* gadolinium tungsten oxide Gd2W2O9 (#14): DFT-r2SCAN mean atomic volume 12 Å3/atom